First-principles data

Calculations on Mg3Au3Zn2 (space group Immm) with r2SCAN yield a ⟨q_Bader⟩(Mg) of 1.61 e, a ⟨q_Bader⟩(Au) of -1.63 e and a ⟨q_Bader⟩(Zn) of 0.03 e.
Calculations on BiPrK2S4 (space group P2/m) with r2SCAN+rVV10 shifted to the HSE06 gap (remark: 4f levels left out) yield a photon energy at which the direct absorption coefficient reaches 1 μm⁻¹ of 3.06 eV, a theoretical absorption threshold measured from the band-gap energy of 0.26 eV, a photon energy at which the direct absorption coefficient reaches 10 μm⁻¹ of 3.63 eV, a direct contribution to the absorption coefficient at 589 nm of 0.00 per μm and an ideal solar conversion efficiency of a 0.5 micron thick PV cell without phonon-assisted absorption of 3.9 %.
With r2SCAN+rVV10 shifted to the HSE06 gap, we obtain for Ba2OBrF (space group P3m1) a no(589 nm) of 1.78 and a real part of the refractive index for E ∥ c at 589 nm of 1.81.
With r2SCAN, we obtain for PdZr6Sb2 (space group P-62m) a Fermi-level DOS including spin-orbit effects of 0.67 per eV per atom.
With r2SCAN, we obtain for MnNiRh2 (space group P4/mmm) an interband ε2 at 0.5 eV of 176, an interband ε2 at 0.75 eV of 101, an interband ε2 at 1 eV of 66, an interband ε2 at 1.25 eV of 47, an interband ε2 at 1.5 eV of 38 and an interband ε2 at 2 eV of 25.
Calculations on ZnK3F6 (space group P21/c) with r2SCAN yield a Zn-3d N(EF) per eV per Zn atom of 1.69 and a F-2p N(EF) per eV per F atom of 0.84.
Calculations on NpY2LaO8 (space group P2/m) with r2SCAN yield an a-axis electron effective mass of 1.1 mₑ.
With r2SCAN, we obtain for Pt2BaSi (space group Pnma) an average volume per atom of 22.6 Å3/atom.
Calculations on CoLi2NaF6 (space group P1) with r2SCAN+U yield a mean local plus induced spin moment per Co atom of 4 μB.
Calculations on Ca3Pd2Pt7 (space group R-3m) with r2SCAN yield a mean Ca Bader volume of 12.9 Å3, a mean Pd Bader volume of 17.7 Å3 and a mean Pt Bader volume of 20.8 Å3.
With r2SCAN+rVV10, we obtain for Pb2Br3F (space group C2/m) a heat of formation of -1.39 eV/atom.
Calculations on ZnHgK2F6 (space group Fm-3m) with r2SCAN yield a heat of formation of -2.48 eV/atom.
Calculations on filled skutterudite Os4BaSb12 with r2SCAN yield a Ba-5d N(EF) per eV per Ba atom of 0.18, an Os-5d N(EF) per eV per Os atom of 1.33, a Sb-5s N(EF) per eV per Sb atom of 0.016 and a Sb-5p N(EF) per eV per Sb atom of 0.54.
Calculations on ordered InI0.25Br0.75 (space group Cmmm) with r2SCAN+rVV10 yield a hole effective mass along the c axis of 0.23 mₑ, a hole effective mass along [100] of 0.24 mₑ and a hole effective mass along the b axis of 0.34 mₑ.
With r2SCAN, we obtain for Hg2Rb4O (space group C2/m) an average volume per atom of 38.6 Å3/atom.
With r2SCAN+U, we obtain for K2CuCdF6 (space group Cmmm) a heat of formation of -2.54 eV/atom.
With HSE06, we obtain for VCrO5 (space group Pnma) a theoretical band gap of 2.32 eV.
With r2SCAN shifted to the HSE06 gap, we obtain for Mo2Ca2Sr3BaO12 (space group R3m) a photon energy at which the direct absorption coefficient reaches 1 μm⁻¹ of 3.70 eV, a theoretical absorption threshold measured from the band-gap energy of 0.27 eV, a photon energy at which the direct absorption coefficient reaches 10 μm⁻¹ of 4.06 eV, a direct contribution to the absorption coefficient at 589 nm of 0.00 per μm and an ideal solar conversion efficiency of a 0.5 micron thick PV cell without phonon-assisted absorption of 0.6 %.
With r2SCAN+U shifted to the HSE06 gap, we obtain for wattersite (CrHg5O6) a 589 nm refractive index along an indicatrix axis inclined at 18° to a of 2.49, a refractive index at 10° from [001] at a wavelength of 589 nm of 2.60 and a real part of the refractive index for E ∥ b at 589 nm of 2.93.
Calculations on Sr3H5At (space group Cmcm) with r2SCAN yield a b-axis electron effective mass of 0.43 mₑ, a me*[001] of 0.57 mₑ and an a-axis electron effective mass of 0.88 mₑ.
With r2SCAN, we obtain for In2PtSr2 (space group C2/m) a 450 nm reflectance of 47 %, a 550 nm reflectance of 54 %, a 633 nm reflectance of 54 % and a 650 nm reflectance of 54 %.
Calculations on ordered SnTe0.5Se0.5 (space group Pmc21) with r2SCAN+rVV10 yield an occupation n_5s per Sn atom of 1.8, an occupied Sn 5s band center relative to the valence band maximum of -6.14 eV, an occupation n_5p per Sn atom of 1.9, an occupation n_5s per Te atom of 1.8, an occupied Te 5s band center relative to the valence band maximum of -11.28 eV and an occupation n_5p per Te atom of 4.3.
With r2SCAN+rVV10, we obtain for Ag5LiBr8 (space group I-4) a real dielectric function ε1(633 nm) of 1.8 and an optical dielectric constant (imaginary part, 633 nm) of 0.76.
With HSE06, we obtain for CrCaGe2O6 (space group P21/c) a theoretical band gap of 2.09 eV.